Relaxed structures from a DFT study of Nb on W's site beside F on S's site in free-standing monolayer 2H-WS2

They can include metastable forms and reference structures, such as a clean host or a free molecule. Learned potentials proposed many of the starting structures, and made any amorphous part.

A slab (FNbS71W35, charge +2), relaxed in r2SCAN+rVV10:
108
Lattice="19.0199 0 0 -9.5099 16.4717 0 0 0 19" pbc="T T F"
S 0.003 1.879 7.884
S 3.188 1.852 7.939
S 15.837 1.852 7.934
S -1.608 4.585 7.926
S 1.613 4.585 7.928
S -7.905 15.526 7.935
S 7.91 15.526 7.933
S 6.343 1.838 7.979
S 9.51 1.841 7.984
S 12.679 1.838 7.973
S 4.767 4.587 7.979
S 7.931 4.579 7.99
S 11.09 4.58 7.988
S 14.257 4.587 7.973
S -3.177 7.322 7.97
S 0.002 7.325 7.957
S 3.18 7.321 7.974
S 6.342 7.319 7.99
S 9.511 7.324 7.996
S 12.68 7.32 7.986
S -4.752 10.063 7.983
S -1.581 10.063 7.972
S 1.584 10.062 7.972
S 4.755 10.062 7.984
S 7.929 10.059 7.992
S 11.093 10.06 7.991
S -6.326 12.796 7.978
S -3.167 12.806 7.976
S 0.001 12.812 7.974
S 3.169 12.805 7.974
S 6.329 12.794 7.976
S 9.512 12.81 7.986
S -4.739 15.56 7.966
S -1.577 15.558 7.975
S 1.577 15.557 7.972
S 4.742 15.559 7.961
Nb 0.002 0.037 9.475
W 3.159 0.01 9.505
W 6.352 0 9.533
W 9.511 0.01 9.539
W 12.671 0 9.528
W 15.863 0.009 9.499
W 7.917 2.745 9.547
W 11.106 2.745 9.544
W -1.586 2.758 9.451
W 1.591 2.759 9.454
W 4.749 2.757 9.534
W 14.275 2.757 9.528
W -3.16 5.487 9.528
W 0.002 5.475 9.495
W 3.163 5.488 9.532
W 12.675 5.489 9.546
W -4.751 8.238 9.543
W -1.588 8.226 9.528
W 1.591 8.226 9.53
W 4.753 8.239 9.547
W -3.157 10.974 9.538
W 0.001 10.984 9.534
W 3.159 10.974 9.539
W 6.345 10.971 9.546
W 9.511 10.994 9.549
W 12.678 10.971 9.546
W -7.899 13.718 9.533
W -4.75 13.737 9.533
W -1.589 13.723 9.536
W 1.592 13.723 9.534
W 4.752 13.737 9.53
W 7.901 13.719 9.531
W 6.348 5.489 9.551
W 9.511 5.499 9.555
W 7.917 8.231 9.556
W 11.105 8.231 9.554
F 0 1.895 10.695
S 3.121 1.84 11.06
S 6.327 1.829 11.099
S 9.513 1.833 11.104
S 12.698 1.83 11.094
S 15.902 1.84 11.055
S -1.562 4.538 11.058
S 1.563 4.539 11.061
S 4.746 4.577 11.101
S 7.926 4.573 11.114
S 11.099 4.572 11.111
S 14.277 4.576 11.096
S -3.16 7.311 11.096
S 0.001 7.293 11.076
S 3.162 7.312 11.1
S 6.333 7.319 11.115
S 9.512 7.324 11.116
S 12.69 7.317 11.111
S -4.745 10.065 11.103
S -1.576 10.055 11.096
S 1.578 10.056 11.096
S 4.747 10.067 11.104
S 7.926 10.068 11.111
S 11.096 10.067 11.11
S -6.326 12.811 11.097
S -3.169 12.811 11.096
S 0.002 12.812 11.095
S 3.171 12.812 11.094
S 6.328 12.812 11.095
S 9.511 12.83 11.091
S -7.915 15.576 11.077
S -4.762 15.574 11.081
S -1.582 15.556 11.098
S 1.586 15.557 11.095
S 4.765 15.575 11.076
S 7.917 15.576 11.074

A slab (FNbS71W35, charge +2, net moment 2 μB), relaxed in r2SCAN+rVV10:
108
Lattice="19.0199 0 0 -9.5099 16.4717 0 0 0 19" pbc="T T F"
S 15.839 1.848 7.933
S -0.004 1.875 7.887
S 3.183 1.854 7.935
S -1.611 4.588 7.923
S 1.613 4.582 7.925
S -7.905 15.525 7.932
S 7.906 15.53 7.93
S 6.343 1.836 7.974
S 9.506 1.837 7.98
S 12.678 1.841 7.973
S 4.762 4.583 7.971
S 7.929 4.582 7.984
S 11.093 4.577 7.984
S 14.252 4.583 7.972
S -3.176 7.321 7.967
S -0.003 7.324 7.953
S 3.178 7.324 7.968
S 6.344 7.318 7.982
S 9.507 7.322 7.988
S 12.678 7.324 7.982
S -4.757 10.062 7.978
S -1.583 10.067 7.969
S 1.586 10.062 7.968
S 4.75 10.062 7.978
S 7.928 10.064 7.986
S 11.095 10.059 7.985
S -6.33 12.801 7.974
S -3.165 12.805 7.972
S -0.003 12.811 7.971
S 3.168 12.81 7.972
S 6.333 12.795 7.973
S 9.506 12.808 7.982
S -4.745 15.557 7.962
S -1.579 15.561 7.972
S 1.581 15.556 7.972
S 4.739 15.557 7.961
Nb 0.002 0.024 9.479
W 3.162 0.016 9.503
W 6.341 -0.001 9.531
W 9.514 0.002 9.538
W 12.674 0.009 9.53
W 15.853 0.007 9.503
W 11.095 2.744 9.543
W 14.278 2.749 9.529
W -1.587 2.767 9.451
W 1.583 2.758 9.454
W 4.75 2.751 9.53
W 7.92 2.752 9.543
W -3.169 5.487 9.527
W 0.004 5.47 9.493
W 3.165 5.492 9.527
W 6.338 5.489 9.545
W 12.677 5.496 9.544
W -4.748 8.233 9.541
W -1.587 8.232 9.526
W 1.582 8.226 9.526
W 4.757 8.233 9.541
W 7.92 8.238 9.55
W 11.095 8.231 9.55
W -6.34 10.98 9.543
W -3.168 10.974 9.536
W 0.005 10.977 9.532
W 3.163 10.981 9.536
W 6.335 10.972 9.542
W 9.515 10.986 9.546
W -7.911 13.718 9.532
W -4.748 13.729 9.531
W -1.587 13.73 9.534
W 1.581 13.722 9.534
W 4.757 13.729 9.53
W 7.907 13.726 9.531
W 9.514 5.492 9.55
F -0.007 1.897 10.697
S 3.119 1.842 11.059
S 6.328 1.828 11.096
S 9.507 1.831 11.104
S 12.694 1.834 11.096
S 15.904 1.837 11.058
S -1.564 4.544 11.059
S 1.565 4.538 11.06
S 4.742 4.575 11.098
S 7.923 4.577 11.111
S 11.099 4.572 11.11
S 14.272 4.574 11.096
S -3.16 7.311 11.096
S -0.003 7.293 11.075
S 3.162 7.315 11.095
S 6.335 7.317 11.11
S 9.507 7.322 11.113
S 12.687 7.322 11.11
S -4.751 10.064 11.103
S -1.579 10.059 11.095
S 1.581 10.054 11.095
S 4.744 10.064 11.103
S 7.925 10.071 11.108
S 11.098 10.065 11.109
S -6.33 12.815 11.098
S -3.168 12.81 11.096
S -0.003 12.809 11.096
S 3.171 12.815 11.096
S 6.332 12.81 11.097
S 9.506 12.825 11.093
S -7.913 15.572 11.08
S -4.767 15.571 11.081
S -1.585 15.56 11.098
S 1.588 15.555 11.097
S 4.76 15.571 11.08
S 7.914 15.578 11.082

A slab (FNbS71W35, charge +1, net moment 1 μB), relaxed in r2SCAN+rVV10:
108
Lattice="19.0199 0 0 -9.5099 16.4717 0 0 0 19" pbc="T T F"
S 0 1.876 7.888
S 3.184 1.851 7.936
S 15.837 1.851 7.94
S -1.611 4.582 7.929
S 1.611 4.583 7.927
S -7.908 15.527 7.933
S 7.907 15.527 7.935
S 6.343 1.837 7.973
S 9.511 1.837 7.982
S 12.679 1.837 7.977
S 4.765 4.584 7.971
S 7.93 4.579 7.983
S 11.092 4.579 7.985
S 14.256 4.584 7.975
S -3.177 7.321 7.971
S 0 7.323 7.957
S 3.177 7.322 7.969
S 6.342 7.321 7.982
S 9.511 7.323 7.989
S 12.679 7.32 7.984
S -4.753 10.063 7.981
S -1.583 10.064 7.971
S 1.584 10.064 7.97
S 4.754 10.064 7.98
S 7.927 10.062 7.986
S 11.093 10.062 7.986
S -6.33 12.798 7.975
S -3.167 12.807 7.974
S 0.001 12.812 7.974
S 3.168 12.808 7.975
S 6.33 12.798 7.976
S 9.51 12.81 7.985
S -4.742 15.558 7.963
S -1.578 15.557 7.973
S 1.58 15.558 7.974
S 4.743 15.559 7.966
Nb 0.001 0.031 9.481
W 3.162 0.011 9.504
W 6.347 0.001 9.531
W 9.51 0.005 9.539
W 12.674 0.001 9.534
W 15.859 0.011 9.507
W 7.92 2.747 9.543
W 11.101 2.747 9.545
W -1.586 2.759 9.457
W 1.588 2.759 9.455
W 4.748 2.753 9.529
W 14.273 2.753 9.534
W -3.164 5.488 9.531
W 0 5.471 9.496
W 3.165 5.489 9.527
W 6.344 5.491 9.544
W 9.51 5.495 9.55
W 12.677 5.491 9.547
W -4.752 8.235 9.543
W -1.587 8.228 9.529
W 1.588 8.228 9.528
W 4.753 8.235 9.541
W 7.92 8.234 9.549
W -3.162 10.976 9.538
W 0 10.98 9.534
W 3.163 10.976 9.538
W 6.341 10.975 9.544
W 9.51 10.989 9.547
W 12.68 10.975 9.544
W -7.904 13.72 9.534
W -4.752 13.733 9.532
W -1.587 13.725 9.536
W 1.588 13.725 9.537
W 4.753 13.733 9.534
W 7.905 13.72 9.535
W 11.101 8.234 9.55
F 0.001 1.895 10.703
S 3.122 1.84 11.06
S 6.327 1.831 11.096
S 9.51 1.832 11.105
S 12.693 1.831 11.099
S 15.9 1.84 11.064
S -1.563 4.54 11.064
S 1.566 4.54 11.061
S 4.747 4.576 11.097
S 7.923 4.574 11.109
S 11.096 4.574 11.111
S 14.274 4.576 11.1
S -3.161 7.313 11.098
S 0.001 7.294 11.077
S 3.163 7.312 11.096
S 6.334 7.319 11.109
S 9.51 7.323 11.112
S 12.687 7.319 11.111
S -4.747 10.065 11.104
S -1.579 10.056 11.097
S 1.58 10.056 11.096
S 4.748 10.064 11.103
S 7.925 10.067 11.109
S 11.096 10.068 11.109
S -6.328 12.812 11.099
S -3.17 12.812 11.097
S 0 12.81 11.098
S 3.17 12.812 11.098
S 6.33 12.811 11.1
S 9.511 12.826 11.093
S -7.913 15.574 11.082
S -4.763 15.572 11.081
S -1.585 15.557 11.098
S 1.585 15.557 11.1
S 4.764 15.572 11.084
S 7.916 15.574 11.084

A slab (FNbS71W35), relaxed in r2SCAN+rVV10:
108
Lattice="19.0199 0 0 -9.5099 16.4717 0 0 0 19" pbc="T T F"
S 3.18 1.848 7.936
S 15.84 1.848 7.939
S -0.001 1.866 7.888
S -1.611 4.58 7.929
S 1.611 4.58 7.927
S -7.906 15.528 7.924
S 7.905 15.528 7.925
S 6.343 1.837 7.973
S 9.511 1.835 7.981
S 12.678 1.837 7.976
S 4.764 4.581 7.972
S 7.928 4.579 7.983
S 11.093 4.579 7.985
S 14.257 4.581 7.975
S -3.176 7.321 7.971
S 0 7.321 7.957
S 3.176 7.322 7.969
S 6.344 7.322 7.982
S 9.51 7.322 7.988
S 12.677 7.322 7.984
S -4.755 10.062 7.979
S -1.586 10.064 7.971
S 1.586 10.065 7.971
S 4.755 10.063 7.978
S 7.926 10.064 7.984
S 11.094 10.064 7.984
S -6.337 12.802 7.973
S -3.168 12.808 7.972
S 0.001 12.81 7.973
S 3.169 12.809 7.973
S 6.337 12.802 7.973
S 9.51 12.806 7.978
S -4.746 15.555 7.961
S -1.581 15.557 7.972
S 1.583 15.558 7.974
S 4.746 15.556 7.964
Nb 0 0.011 9.48
W 3.164 0.012 9.504
W 6.34 0.002 9.53
W 9.51 0 9.539
W 12.68 0.002 9.533
W 15.856 0.012 9.506
W 4.746 2.748 9.529
W 7.923 2.748 9.542
W 11.098 2.748 9.544
W 14.274 2.748 9.533
W -1.582 2.756 9.458
W 1.583 2.756 9.456
W -3.166 5.488 9.53
W 0 5.467 9.497
W 3.167 5.488 9.528
W 6.34 5.492 9.544
W 9.51 5.492 9.549
W 12.68 5.492 9.546
W -4.753 8.233 9.542
W -1.585 8.229 9.528
W 1.585 8.229 9.528
W 4.753 8.233 9.541
W 7.925 8.237 9.549
W 11.096 8.237 9.549
W -6.337 10.979 9.542
W -3.168 10.979 9.537
W 0 10.977 9.534
W 3.168 10.979 9.537
W 6.337 10.979 9.543
W 9.51 10.982 9.545
W -7.92 13.727 9.531
W -4.755 13.727 9.531
W -1.585 13.726 9.535
W 1.585 13.726 9.536
W 4.756 13.727 9.532
W 7.92 13.727 9.532
F 0 1.89 10.703
S 3.119 1.836 11.061
S 6.328 1.83 11.096
S 9.509 1.829 11.104
S 12.692 1.83 11.099
S 15.902 1.836 11.064
S -1.564 4.538 11.064
S 1.566 4.538 11.062
S 4.746 4.573 11.096
S 7.922 4.574 11.109
S 11.097 4.575 11.11
S 14.274 4.573 11.1
S -3.161 7.313 11.097
S 0.001 7.292 11.077
S 3.162 7.313 11.096
S 6.336 7.321 11.108
S 9.51 7.322 11.112
S 12.684 7.321 11.11
S -4.75 10.065 11.104
S -1.582 10.058 11.096
S 1.582 10.057 11.095
S 4.75 10.065 11.104
S 7.923 10.07 11.109
S 11.097 10.07 11.109
S -6.337 12.816 11.098
S -3.171 12.813 11.097
S 0 12.809 11.097
S 3.171 12.813 11.098
S 6.338 12.815 11.099
S 9.51 12.823 11.096
S -7.913 15.574 11.089
S -4.767 15.569 11.081
S -1.589 15.557 11.097
S 1.588 15.557 11.098
S 4.767 15.568 11.084
S 7.915 15.574 11.09

A slab (FNbS71W35), relaxed in HSE06:
108
Lattice="18.9535 0 0 -9.4768 16.4142 0 0 0 19" pbc="T T F"
S 3.168 1.842 7.938
S 15.784 1.843 7.944
S -0.002 1.855 7.895
S -1.607 4.561 7.933
S 1.604 4.562 7.93
S -7.882 15.475 7.929
S 7.88 15.476 7.931
S 6.322 1.83 7.973
S 9.478 1.829 7.983
S 12.633 1.83 7.979
S 4.747 4.565 7.971
S 7.901 4.564 7.984
S 11.055 4.564 7.987
S 14.206 4.565 7.978
S -3.166 7.296 7.973
S -0.001 7.295 7.958
S 3.165 7.297 7.969
S 6.322 7.298 7.983
S 9.477 7.297 7.99
S 12.632 7.297 7.987
S -4.739 10.028 7.981
S -1.58 10.03 7.972
S 1.581 10.031 7.972
S 4.739 10.03 7.98
S 7.898 10.03 7.987
S 11.055 10.03 7.987
S -6.316 12.758 7.975
S -3.158 12.764 7.974
S 0.001 12.766 7.975
S 3.159 12.766 7.976
S 6.315 12.759 7.976
S 9.476 12.762 7.98
S -4.73 15.501 7.962
S -1.575 15.503 7.974
S 1.578 15.504 7.976
S 4.73 15.503 7.968
Nb 0 0.007 9.48
W 3.154 0.013 9.501
W 6.319 0.002 9.526
W 9.477 0.001 9.536
W 12.635 0.003 9.532
W 15.8 0.014 9.507
W -1.579 2.746 9.46
W 1.578 2.746 9.456
W 4.731 2.739 9.524
W 7.895 2.738 9.539
W 11.058 2.739 9.542
W 14.222 2.739 9.531
W 0 5.449 9.495
W -3.156 5.47 9.528
W 3.156 5.47 9.522
W 6.318 5.473 9.539
W 9.477 5.473 9.547
W 12.636 5.473 9.544
W -4.736 8.205 9.54
W -1.579 8.201 9.525
W 1.579 8.201 9.523
W 4.736 8.205 9.537
W 7.897 8.209 9.546
W 11.057 8.209 9.547
W -6.315 10.942 9.54
W -3.157 10.941 9.534
W 0 10.939 9.53
W 3.157 10.941 9.534
W 6.315 10.942 9.54
W 9.477 10.945 9.543
W -7.893 13.679 9.529
W -4.739 13.68 9.527
W -1.579 13.678 9.532
W 1.58 13.679 9.533
W 4.739 13.68 9.531
W 7.892 13.679 9.531
F 0.001 1.882 10.698
S 3.114 1.83 11.053
S 6.306 1.824 11.087
S 9.475 1.823 11.096
S 12.646 1.824 11.093
S 15.84 1.831 11.06
S -1.561 4.527 11.058
S 1.564 4.527 11.054
S 4.73 4.557 11.086
S 7.893 4.559 11.1
S 11.058 4.559 11.103
S 14.224 4.559 11.093
S -3.15 7.289 11.09
S 0.001 7.268 11.069
S 3.151 7.287 11.086
S 6.313 7.295 11.099
S 9.476 7.297 11.105
S 12.64 7.297 11.103
S -4.733 10.031 11.096
S -1.576 10.023 11.087
S 1.576 10.022 11.087
S 4.733 10.029 11.096
S 7.896 10.035 11.101
S 11.058 10.036 11.102
S -6.315 12.772 11.09
S -3.161 12.769 11.089
S 0 12.764 11.089
S 3.16 12.768 11.091
S 6.316 12.771 11.093
S 9.477 12.778 11.089
S -7.885 15.519 11.081
S -4.75 15.514 11.073
S -1.584 15.503 11.089
S 1.582 15.503 11.092
S 4.75 15.514 11.079
S 7.888 15.518 11.084

A slab (FNbS71W35, charge -1, net moment 1 μB), relaxed in r2SCAN+rVV10:
108
Lattice="19.0199 0 0 -9.5099 16.4717 0 0 0 19" pbc="T T F"
S 3.237 1.81 7.878
S 0 1.869 7.941
S 1.599 4.648 7.871
S 4.775 4.589 7.946
S 6.368 1.826 7.956
S 9.518 1.83 7.981
S 12.677 1.832 7.983
S 15.842 1.842 7.972
S -1.614 4.553 7.969
S 7.939 4.581 7.976
S 11.1 4.581 7.993
S 14.262 4.58 7.996
S -3.175 7.313 7.997
S -0.012 7.326 7.969
S 3.179 7.349 7.953
S 6.351 7.334 7.977
S 9.517 7.329 7.996
S 12.681 7.324 8.004
S -4.757 10.062 8.004
S -1.591 10.063 7.99
S 1.58 10.071 7.977
S 4.757 10.074 7.982
S 7.931 10.074 7.996
S 11.096 10.07 8.006
S -6.344 12.806 7.999
S -3.172 12.803 7.99
S -0.004 12.806 7.984
S 3.166 12.81 7.981
S 6.337 12.808 7.988
S 9.51 12.816 8.005
S -7.929 15.538 7.963
S -4.746 15.542 7.971
S -1.579 15.548 7.976
S 7.907 15.538 7.967
S 1.581 15.552 7.979
S 4.742 15.553 7.977
W 1.668 2.797 9.353
Nb -0.018 0.031 9.547
W 3.169 0.013 9.508
W 6.346 0.001 9.529
W 15.836 0.004 9.535
W 4.766 2.741 9.493
W 7.928 2.746 9.535
W 11.095 2.745 9.549
W 14.261 2.744 9.548
W 17.427 2.728 9.522
W 0.003 5.469 9.502
W 3.17 5.506 9.49
W 6.345 5.495 9.527
W -1.584 8.23 9.549
W 1.587 8.233 9.527
W 4.754 8.239 9.536
W -0.002 10.977 9.547
W 3.165 10.98 9.543
W -4.753 13.726 9.55
W -1.585 13.724 9.547
W 1.581 13.723 9.545
W 4.748 13.724 9.545
W -0.001 16.469 9.542
W 3.162 16.469 9.542
W -3.163 5.48 9.558
W 9.512 5.493 9.552
W 12.681 5.491 9.562
W -4.751 8.232 9.566
W 7.926 8.24 9.553
W 11.097 8.239 9.566
W -6.337 10.982 9.567
W -3.168 10.978 9.559
W 6.335 10.982 9.553
W 9.51 10.987 9.565
W -7.923 13.735 9.562
W 7.912 13.726 9.556
F -0.307 1.732 10.877
S 3.114 1.856 11.024
S 1.583 4.514 11.024
S 6.326 1.836 11.085
S 9.504 1.829 11.104
S 12.676 1.825 11.109
S 15.853 1.828 11.097
S -1.55 4.54 11.094
S 4.743 4.571 11.061
S 7.916 4.575 11.1
S 11.092 4.572 11.117
S 14.269 4.568 11.119
S -3.158 7.31 11.12
S 0.011 7.29 11.083
S 3.165 7.306 11.085
S 6.333 7.316 11.101
S 9.505 7.32 11.119
S 12.682 7.319 11.128
S -4.749 10.065 11.127
S -1.578 10.058 11.115
S 1.584 10.054 11.102
S 4.747 10.061 11.107
S 7.919 10.068 11.12
S 11.094 10.071 11.129
S -6.335 12.821 11.122
S -3.168 12.816 11.116
S -0.001 12.808 11.109
S 3.164 12.808 11.107
S 6.327 12.809 11.115
S 9.506 12.825 11.121
S -7.902 15.587 11.12
S -4.761 15.578 11.087
S -1.59 15.56 11.102
S 1.58 15.554 11.106
S 4.746 15.559 11.103
S 7.887 15.556 11.126

A slab (FNbS71W35, charge -2), relaxed in r2SCAN+rVV10:
108
Lattice="19.0199 0 0 -9.5099 16.4717 0 0 0 19" pbc="T T F"
S -0.011 1.843 7.902
S 3.208 1.813 7.886
S 4.777 4.587 7.941
S 1.604 4.661 7.853
S 3.182 7.354 7.946
S 6.36 1.825 7.959
S 9.517 1.83 7.991
S 12.682 1.829 7.998
S 15.88 1.85 8.024
S -1.601 4.529 7.997
S 7.943 4.578 7.983
S 11.109 4.577 8.01
S 14.274 4.573 8.018
S -3.17 7.297 8.016
S -0.014 7.343 7.958
S 6.354 7.333 7.978
S 9.523 7.325 8.007
S 12.688 7.318 8.022
S -4.756 10.058 8.018
S -1.596 10.069 7.996
S 1.58 10.081 7.975
S 4.758 10.078 7.983
S 7.934 10.074 8.005
S 11.1 10.069 8.021
S -6.349 12.81 8.019
S -3.178 12.806 8.002
S -0.007 12.812 7.99
S 3.166 12.816 7.988
S 6.337 12.811 7.999
S 9.513 12.817 8.02
S -7.942 15.544 7.993
S -4.756 15.546 7.98
S 7.914 15.547 8.002
S -1.583 15.55 7.985
S 1.581 15.556 7.991
S 4.748 15.559 7.992
W 1.593 2.819 9.323
W 3.16 0.017 9.518
W 6.339 0.004 9.535
W 4.753 2.742 9.485
W 7.921 2.743 9.542
W 0.031 5.488 9.485
W 3.17 5.508 9.478
W 6.343 5.494 9.526
W 1.586 8.241 9.52
W 4.754 8.24 9.534
W -0.002 10.982 9.55
W 3.165 10.982 9.545
Nb -0.021 0.066 9.597
W -1.493 2.699 9.57
W 11.095 2.738 9.563
W 14.255 2.743 9.569
W -3.154 5.465 9.581
W 9.514 5.489 9.562
W 12.69 5.485 9.58
W -4.744 8.227 9.581
W -1.579 8.234 9.553
W 7.927 8.238 9.559
W 11.1 8.236 9.579
W -6.335 10.981 9.582
W -3.168 10.981 9.57
W 6.333 10.98 9.558
W 9.511 10.986 9.578
W -7.929 13.736 9.584
W -4.755 13.732 9.564
W -1.589 13.726 9.555
W 1.578 13.725 9.552
W 4.746 13.726 9.557
W 7.911 13.717 9.572
W -0.005 16.47 9.551
W 3.163 16.468 9.558
W 6.325 16.467 9.564
S 3.055 1.883 11
S 1.573 4.513 11.018
F -0.432 1.584 11.098
S 6.307 1.839 11.088
S 9.496 1.828 11.114
S 12.674 1.819 11.13
S 15.87 1.834 11.109
S -1.501 4.541 11.113
S 4.735 4.569 11.053
S 7.911 4.573 11.105
S 11.092 4.568 11.129
S 14.278 4.562 11.142
S -3.144 7.304 11.131
S 0.02 7.295 11.079
S 3.162 7.304 11.078
S 6.329 7.313 11.101
S 9.504 7.317 11.128
S 12.687 7.316 11.142
S -4.745 10.063 11.14
S -1.575 10.061 11.121
S 1.584 10.055 11.101
S 4.743 10.058 11.109
S 7.916 10.064 11.127
S 11.095 10.068 11.142
S -6.335 12.821 11.136
S -3.169 12.819 11.127
S -0.003 12.809 11.115
S 3.161 12.807 11.113
S 6.321 12.802 11.126
S 9.503 12.82 11.14
S 7.876 15.534 11.147
S -7.896 15.589 11.146
S -4.768 15.587 11.097
S -1.596 15.563 11.11
S 1.575 15.553 11.116
S 4.74 15.554 11.124

A slab (FNbS71W35, charge -2, net moment 2 μB), relaxed in r2SCAN+rVV10:
108
Lattice="19.0199 0 0 -9.5099 16.4717 0 0 0 19" pbc="T T F"
S 15.777 1.808 7.879
S -0.007 1.871 7.942
S -1.605 4.644 7.877
S 3.178 1.838 7.968
S 6.342 1.831 7.985
S 9.501 1.828 7.985
S 12.651 1.825 7.964
S 1.608 4.555 7.964
S 4.757 4.577 7.996
S 7.92 4.579 7.995
S 11.079 4.578 7.983
S 14.242 4.585 7.954
S -3.183 7.345 7.959
S 0.006 7.322 7.97
S 3.174 7.312 7.995
S 6.337 7.323 8.002
S 9.501 7.326 7.999
S 12.667 7.33 7.983
S -4.761 10.07 7.985
S -1.584 10.069 7.978
S 1.588 10.062 7.99
S 4.755 10.062 8
S 7.922 10.07 8.005
S 11.086 10.073 7.999
S -6.339 12.807 7.989
S -3.17 12.808 7.983
S 0.001 12.805 7.986
S 3.169 12.803 7.991
S 6.342 12.808 7.999
S 9.506 12.816 8.004
S -7.911 15.538 7.966
S 1.577 15.549 7.98
S 4.743 15.542 7.973
S 7.925 15.541 7.964
S -4.745 15.551 7.976
S -1.581 15.552 7.983
W 17.338 2.791 9.358
Nb 0.015 0.032 9.546
W 3.18 0.003 9.532
W 15.848 0.015 9.508
W 1.594 2.731 9.514
W 4.754 2.737 9.545
W 11.087 2.743 9.54
W 14.254 2.739 9.498
W -3.173 5.501 9.495
W -0.004 5.465 9.501
W 12.674 5.493 9.532
W -1.589 8.231 9.527
W 1.58 8.227 9.544
W 14.261 8.235 9.538
W -3.169 10.979 9.543
W -0.002 10.975 9.545
W -4.75 13.725 9.544
W -1.586 13.721 9.544
W 1.584 13.724 9.547
W 4.749 13.725 9.549
W -3.165 16.467 9.541
W -0.001 16.468 9.544
W 3.163 16.47 9.532
W 7.924 2.744 9.55
W 3.157 5.477 9.552
W 6.338 5.49 9.558
W 9.506 5.492 9.554
W 4.751 8.233 9.56
W 7.919 8.238 9.563
W 11.092 8.24 9.554
W -6.339 10.982 9.552
W 3.168 10.977 9.555
W 6.334 10.981 9.563
W 9.507 10.989 9.563
W -7.917 13.725 9.555
W 7.922 13.736 9.56
F 0.3 1.733 10.869
S 15.9 1.852 11.031
S -1.581 4.512 11.026
S 3.161 1.827 11.091
S 6.339 1.824 11.106
S 9.511 1.826 11.106
S 12.692 1.833 11.087
S 1.549 4.538 11.088
S 4.747 4.565 11.11
S 7.924 4.572 11.115
S 11.099 4.574 11.102
S 14.274 4.568 11.064
S -3.167 7.304 11.085
S -0.012 7.287 11.079
S 3.158 7.308 11.111
S 6.334 7.318 11.121
S 9.51 7.32 11.117
S 12.684 7.315 11.102
S -4.751 10.059 11.105
S -1.586 10.053 11.099
S 1.576 10.056 11.108
S 4.747 10.063 11.12
S 7.923 10.071 11.123
S 11.096 10.07 11.116
S -6.33 12.811 11.111
S -3.169 12.807 11.104
S -0.002 12.805 11.105
S 3.167 12.813 11.111
S 6.334 12.82 11.117
S 9.51 12.825 11.118
S -7.891 15.557 11.122
S -4.751 15.558 11.098
S -1.583 15.552 11.103
S 1.587 15.558 11.102
S 4.761 15.574 11.087
S 7.901 15.587 11.117

A slab (FNbS71W35, charge +1, net moment 1 μB), relaxed in HSE06:
108
Lattice="18.9535 0 0 -9.4768 16.4142 0 0 0 19" pbc="T T F"
S 3.175 1.847 7.937
S 15.779 1.846 7.937
S 0.001 1.871 7.887
S -1.607 4.567 7.926
S 1.608 4.567 7.926
S -7.882 15.471 7.938
S 7.883 15.472 7.938
S 6.324 1.832 7.977
S 9.477 1.833 7.985
S 12.631 1.832 7.976
S 4.752 4.57 7.974
S 7.903 4.564 7.991
S 11.051 4.564 7.99
S 14.203 4.57 7.973
S -3.168 7.298 7.969
S 0 7.298 7.954
S 3.168 7.297 7.969
S 6.322 7.295 7.988
S 9.477 7.297 7.998
S 12.632 7.295 7.988
S -4.738 10.027 7.983
S -1.578 10.03 7.968
S 1.579 10.03 7.968
S 4.739 10.027 7.982
S 7.9 10.024 7.991
S 11.054 10.024 7.991
S -6.302 12.749 7.972
S 6.303 12.749 7.972
S -3.155 12.764 7.974
S 0 12.768 7.972
S 3.156 12.764 7.974
S 9.478 12.765 7.989
S -4.724 15.505 7.963
S -1.572 15.505 7.973
S 1.573 15.505 7.973
S 4.725 15.505 7.962
Nb 0.001 0.04 9.475
W 3.152 0.013 9.501
W 6.325 0.002 9.529
W 9.477 0.004 9.537
W 12.629 0.002 9.528
W 15.803 0.013 9.5
W -1.584 2.75 9.452
W 4.734 2.744 9.527
W 7.895 2.739 9.545
W 11.06 2.739 9.544
W 14.221 2.744 9.527
W 1.585 2.75 9.452
W -3.156 5.471 9.523
W 0.001 5.453 9.489
W 3.156 5.471 9.523
W 6.321 5.473 9.547
W 12.633 5.473 9.546
W -4.736 8.205 9.541
W -1.58 8.201 9.521
W 1.581 8.201 9.521
W 4.737 8.205 9.541
W -3.151 10.938 9.534
W 0 10.941 9.528
W 3.152 10.939 9.533
W 6.319 10.937 9.543
W 12.635 10.936 9.543
W 9.477 10.95 9.548
W -7.865 13.664 9.53
W -4.735 13.685 9.528
W -1.579 13.679 9.531
W 1.58 13.679 9.531
W 4.736 13.685 9.528
W 7.866 13.665 9.53
W 9.477 5.474 9.555
W 7.892 8.205 9.554
W 11.062 8.205 9.554
F -0.001 1.889 10.694
S 3.115 1.834 11.053
S 6.306 1.824 11.091
S 9.478 1.825 11.101
S 12.649 1.824 11.091
S 15.839 1.834 11.053
S -1.56 4.528 11.052
S 1.561 4.529 11.052
S 4.729 4.56 11.092
S 7.895 4.558 11.109
S 11.059 4.558 11.109
S 14.226 4.56 11.092
S -3.149 7.287 11.088
S 0.001 7.268 11.066
S 3.149 7.288 11.089
S 6.31 7.293 11.108
S 9.477 7.298 11.113
S 12.645 7.293 11.108
S -4.729 10.029 11.097
S -1.573 10.021 11.087
S 1.573 10.021 11.087
S 4.73 10.03 11.097
S 7.896 10.033 11.107
S 11.058 10.033 11.107
S -6.301 12.765 11.095
S -3.157 12.768 11.088
S 0.001 12.765 11.088
S 3.158 12.768 11.088
S 6.302 12.765 11.095
S 9.477 12.784 11.083
S -7.887 15.518 11.068
S -4.746 15.518 11.074
S -1.579 15.503 11.092
S 1.58 15.503 11.092
S 4.747 15.518 11.073
S 7.888 15.517 11.068
